## vacuum-separated ZrO2 (101) slab containing 6 cation planes and constructed from the tetragonal structure (space group P42/nmc), indexed with a = 3.6 Å, b = 3.6 Å, c = 5.2 Å, no adsorbates, Lu-doped in the second cation layer, 2 Lu on Zr sites and 1 O vacancy per 45 Å² cell
r2SCAN+rVV10 results
remark: not checked against measurements
mean change on doping in the bond vectors of cation layer 1, counted from the face near the dopants: 0.52 Å
mean change on doping in the bond vectors of cation layer 2, counted from the face near the dopants: 0.29 Å
mean change on doping in the bond vectors of cation layer 3, counted from the face near the dopants: 0.09 Å
mean change on doping in the bond vectors of cation layer 4, counted from the face near the dopants: 0.03 Å
mean change on doping in the bond vectors of cation layer 5, counted from the face near the dopants: 0.01 Å
mean change on doping in the bond vectors of cation layer 6, counted from the face near the dopants: 0.02 Å

## a free-standing (0001) film of 7 cation layers cut from wurtzite (P63mc) AlN, 2×2 cell, with 3 × (OH⁻ added on the positive face and H⁺ added on the negative face), doped with 1 Y for Al per 33 Å² cell, dopants in the middle layers
r2SCAN+rVV10 results
remark: not checked against measurements
mean doping-induced bond-vector change in cation layer 1 from the positive polar face: 0.02 Å
mean doping-induced bond-vector change in cation layer 2 from the positive polar face: 0.05 Å
mean doping-induced bond-vector change in cation layer 3 from the positive polar face: 0.11 Å
mean doping-induced bond-vector change in cation layer 4 from the positive polar face: 0.15 Å
mean doping-induced bond-vector change in cation layer 5 from the positive polar face: 0.06 Å
mean doping-induced bond-vector change in cation layer 6 from the positive polar face: 0.01 Å

## vacuum-separated HfO2 (101) slab containing 6 cation planes and constructed from the tetragonal structure (space group P42/nmc), indexed with a = 3.6 Å, b = 3.6 Å, c = 5.2 Å, clean slab, 2 Hf replaced by Dy in the middle layers, with 1 O vacancy, per 45 Å² cell
r2SCAN+rVV10 results
remark: not checked against measurements; the doped film is only metastable
mean change on doping in the bond vectors of cation layer 1, counted from the surface, mean of both faces: 0.19 Å
mean change on doping in the bond vectors of cation layer 2, counted from the surface, mean of both faces: 0.28 Å
mean change on doping in the bond vectors of cation layer 3, counted from the surface, mean of both faces: 0.23 Å

## substrate-free HfO2 film with a thickness of 6 cation layers, cut parallel to the (100) plane of the polar Pca21 crystal, polar axis along c, 1×2 supercell, clean surfaces, 1 Mg substituting for Hf in the second cation layer, 1 O vacancy, both per 51 Å² supercell
r2SCAN+rVV10 results
remark: not checked against measurements
mean change on doping in the bond vectors of cation layer 1, counted from the face near the dopants: 0.61 Å
mean change on doping in the bond vectors of cation layer 2, counted from the face near the dopants: 0.58 Å
mean change on doping in the bond vectors of cation layer 3, counted from the face near the dopants: 0.17 Å
mean change on doping in the bond vectors of cation layer 4, counted from the face near the dopants: 0.06 Å
mean change on doping in the bond vectors of cation layer 5, counted from the face near the dopants: 0.04 Å
mean change on doping in the bond vectors of cation layer 6, counted from the face near the dopants: 0.02 Å

## substrate-free HfO2 film with a thickness of 6 cation layers, cut parallel to the (100) plane of the polar Pca21 crystal, polar axis c, 1×2 cell, bare, doped with 2 N for O and 1 O vacancy per 51 Å² cell, dopants in the outermost cation layer
r2SCAN+rVV10 results
remark: not checked against measurements; the doped film is only metastable
mean change on doping in the bond vectors of cation layer 1, counted from the face near the dopants: 0.65 Å
mean change on doping in the bond vectors of cation layer 2, counted from the face near the dopants: 0.28 Å
mean change on doping in the bond vectors of cation layer 3, counted from the face near the dopants: 0.11 Å
mean change on doping in the bond vectors of cation layer 4, counted from the face near the dopants: 0.04 Å
mean change on doping in the bond vectors of cation layer 5, counted from the face near the dopants: 0.02 Å
mean change on doping in the bond vectors of cation layer 6, counted from the face near the dopants: 0.01 Å

## vacuum-separated Hf0.5Zr0.5O2 (101) slab containing 6 cation planes and constructed from the tetragonal structure (space group P42/nmc), indexed on a 3.6 × 3.6 × 5.2 Å cell, Hf and Zr in alternate planes, with 2 H2O taken up on each face, doped with 1 Ge for Hf per 45 Å² cell, dopants in the second cation layer at the face with the higher vacuum level before doping
r2SCAN+rVV10 results
remark: not checked against measurements; sensitive to the arrangement of H
mean change on doping in the bond vectors of cation layer 1, counted from the face with the higher vacuum level before doping: 0.16 Å
mean change on doping in the bond vectors of cation layer 2, counted from the face with the higher vacuum level before doping: 0.23 Å
mean change on doping in the bond vectors of cation layer 3, counted from the face with the higher vacuum level before doping: 0.13 Å
mean change on doping in the bond vectors of cation layer 4, counted from the face with the higher vacuum level before doping: 0.05 Å
mean change on doping in the bond vectors of cation layer 5, counted from the face with the higher vacuum level before doping: 0.01 Å
mean change on doping in the bond vectors of cation layer 6, counted from the face with the higher vacuum level before doping: 0.01 Å